First-principles data

ωB97X-D3(BJ) run on gas-phase transition state leading from MoI4 and NH3 to the oxidative-addition product MoH(NH2)I4, singlet-state reaction finished: N-H distance (breaking bond) = 1.44 Å, MBO(N–H) for the breaking bond = 0.29, distance between the Mo and N atoms of the bond being made = 2.00 Å, Mayer bond order of the incipient Mo···N bond = 0.97, distance between the Mo and H atoms of the bond being made = 1.66 Å, Mayer bond order of the incipient Mo···H bond = 0.57
DFT (r2SCAN) run on Si dangling bond (backed by three O) with added F near the interface of SiO2 on Si0.75Ge0.25(110) strained to Si, 4.3 Å from interface 2 on the amorphous SiO2 side (remark: one site in one model; shallow levels aren't counted; a lower structure may be missing) finished: equilibrium defect charge state across the full band gap of Si0.75Ge0.25 = 0.00 e
PBEsol ΔSCF on r²SCAN+rVV10 geometries run on Ir(111) with a quarter monolayer of O adsorbed at fcc hollows in a (2×2) pattern, Al atom (bonded to 2 C and Cl, and to O of the surface) of intact adsorbed AlMe2Cl, at a coverage of 0.98/nm² (remark: not checked against measurements; at best metastable, as a reacted form is lower) finished: ΔEB(Al 2p3/2) relative to Al bound to 2 C and Cl in gaseous Me2AlCl, after adding the work function Φ of the adsorbate-free surface = -2.11 eV
rev-vdW-DF2//r²SCAN+rVV10 run on amorphous HfO2 with 6.7 OH per 100 Å² of surface, reaction [C4H4N]* + HfCl4 → Cl* + [C4H4N]HfCl3 at a full inhibitor layer of pyrrole (bound by pyrrole + OH* → C4H4N* + H2O; 3.3 per nm²), less one molecule per cell,, cell footprint 1.19 nm² (remark: not checked against measurements; in the adsorbed product the ligand only bridges to the surface; one patch of a glass that a learned potential made) finished: energy of the adsorbed products relative to the separated reactants = -0.82 eV
hybrid DFT (HSE06) run on diamond cubic silicon [#227], Ag(Si)–H(i), charge -1, spin 1/2, about Cs symmetry, nucleus: Si with 3 Si at 2.31 to 2.32 Å and 1 Ag at 2.36 Å, 4.08 Å from the atom with the most spin (remark: not fully relaxed; rough, as it's sensitive to the k-mesh; the isotropic part lacks core polarization) finished: isotropic hyperfine interaction with the ²⁹Si nucleus = 13.5 MHz, anisotropic HF interaction constant b for ²⁹Si (defined by A∥ = a + 2b) = -0.56 MHz
DFT (r2SCAN) run on hydrogen-occupied oxygen vacancy (one H) in a-In-Ga-Zn-O, metal atomic ratio In:Ga:Zn = 1:2:1, -1 charge state, H–Ga and H–Zn bond lengths 1.60 and 1.96 Å, shortest H···O distance 2.67 Å (remark: a learned potential made the glass; this method's wavenumbers just missed their lab check) finished: harmonic ν_max of H = 1724 cm⁻¹, Bader charge on H = -0.45 e
DFT (r2SCAN) run on amorphous InGaZnO4 (cooled at 3 K/ps), Ga atom (bonded to 4 O; 3.49 Å from the defect) at interstitial H (charge -1; as a hydroxyl; nearest metals In at 2.5 Å, Zn at 2.6 Å, In at 2.6 Å, Ga at 2.8 Å and Zn at 2.8 Å) (remark: not checked against measurements; a learned potential made the glass; it may ionize in a larger cell; metals trap two of the electrons, and in HSE06 such forms are almost never as stable as charge +1; without the cell's charged background, about 0.2 eV higher per unit of positive charge; with the core hole its sign may differ) finished: initial-state ΔBE(Ga 1s) vs. the Ga mean in the defect-free film = -0.18 eV, ΔEB(Ga 1s, initial state) with respect to the same site in the defect-free cell = -0.09 eV
LAK run on ScCu2 [#139] (remark: not checked against measurements) finished: ballistic conductance per unit area across the (001) plane = 0.451 ×10¹⁵ S/m², ballistic conductance per unit area across the (100) plane = 0.518 ×10¹⁵ S/m², ballistic conductance per unit area across the (110) plane = 0.562 ×10¹⁵ S/m², ballistic conductance per unit area across the (101) plane = 0.524 ×10¹⁵ S/m², ballistic conductance per unit area across the (111) plane = 0.555 ×10¹⁵ S/m², direction-averaged specific Sharvin conductance = 0.523 ×10¹⁵ S/m²
HSE06 on r²SCAN+rVV10 geometries run on 5-layer stack of WSe2 in AbA BaB CbC BcB CbC stacking, bottom-up stacking notation, uppercase anions (remark: not checked against measurements) finished: mean electrostatic potential at the atomic positions in layer 2 referenced to that in layer 1 (bottom layer counted first) = 8.1 mV, mean electrostatic potential at the atomic positions in layer 3 referenced to that in layer 2 (bottom layer counted first) = 44.7 mV, mean electrostatic potential at the atomic positions in layer 4 referenced to that in layer 3 (bottom layer counted first) = 0.2 mV, mean electrostatic potential at the atomic positions in layer 5 referenced to that in layer 4 (bottom layer counted first) = -7.5 mV
LDA on r²SCAN+rVV10 geometries run on SrRuO3/t-PbTiO3 (P4mm)/SrRuO3 (001) junction with SrO-terminated electrodes at zero bias (short circuit), 17 cation planes thick, ending in TiO2, cubic perovskite SrRuO3 strained to fit the film, abrupt single-domain model, with Hf in place of all the outermost cations at its top interface, polarized toward the top interface (remark: the same calculation in HSE06 missed its lab check; sensitive to spin; a band edge is near the Fermi level in r2SCAN+rVV10, so carriers may spill into the film) finished: electron Schottky barrier height with polarization pointing away from the interface = 1.24 eV, n-type SBH (polarization into the interface) = -0.14 eV, hole injection barrier at the electrode from which the polarization points away = 0.31 eV, hole SBH at the interface on the head side of the polarization vector = 1.69 eV
DFT (r2SCAN) run on a-Ga-Zn-O (cation ratio Ga:Zn = 1:5), O atom (neighbours Ga at 1.89 Å (which has 4 O), Zn at 1.89 Å (3 O), Zn at 2.01 Å (4 O), Zn at 2.06 Å (4 O)), defect-free, melt-quenched sample 2 (remark: not checked against measurements; a learned potential made the glass) finished: initial-state ΔBE(O 1s) vs. the O mean in the defect-free film = 0.57 eV
optB88-vdW//rev-vdW-DF2 run on reaction C6H6* → cyclo[CCHCHCHCHCH]* + H* on Si-terminated tetragonal MoSi2(112) (remark: the same calculation in rev-vdW-DF2 missed its lab check) finished: activation energy (Ea) relative to the adsorbed reactant state = 1.31 eV, transition-state level on the energy profile, with the gas-phase reactant as zero = 0.44 eV
r²SCAN-D4//PBE0-D3(BJ) run on gas-phase reaction PFCl2 → PCl2 + F finished: ΔH_diss(298 K) of the bond = 477.3 kJ/mol
transition-state theory on optB88-vdW//r²SCAN+rVV10 run on clean tungsten (110) surface, reaction Hf(NMe2)4 → C8H23HfN4* + H* (by C-H scission; Hf(NMe2)4 = tetrakis(dimethylamido)hafnium) at a full inhibitor layer of iodoethane (bound by EtI → C2H4* + I* + ½ H2; 2.7 per nm²), in-plane cell area 1.48 nm², pressure of the gas 10 Pa (remark: not checked against measurements; assumes that the H is carried off; the inhibitors move aside, over an unknown barrier; with estimated vibrations) finished: log10(r_net / s⁻¹) per site at 150 °C, competing reactions neglected = -8.2, log10(r_net / s⁻¹) per site at 250 °C, competing reactions neglected = -7.9, log10(r_net / s⁻¹) per site at 350 °C, competing reactions neglected = -7.7
ωB97X-D3(BJ) run on the gas-phase oxidative addition RhCl(CO) + SiH2Cl2 → RhH(SiHCl2)Cl(CO) finished: Si–H distance in the product (broken bond) = 2.54 Å, MBO(Si···H) for the cleaved bond in the product = 0.06, Rh-Si distance in the product (new bond) = 2.24 Å, Rh–Si Mayer bond order in the product (new bond) = 1.05, Rh-H distance in the product (new bond) = 1.51 Å, Rh–H Mayer bond order in the product (new bond) = 0.92
rev-vdW-DF2//r²SCAN+rVV10 run on fluorinated monoclinic ZrO2(-111), with 18.0 F per nm², etch step *ZrF5 + *O + HF(g) + HF(g) → *ZrF5-F + *O-H + HF(g) (HF splitting its H-F bond over ZrF5 and O, with a second HF as the proton's relay), computational cell spanning 1.33 nm² in the surface plane (remark: not checked against measurements; other bonds change too; the product isn't quite the equation's; the surface is metastable, as it has a lower form) finished: ΔE (separated reactants → separated products) = 0.19 eV, energy of reaction from infinitely separated reactants to surface-bound products prior to desorption = -0.27 eV, desorption energy E_des of the volatile product = 0.46 eV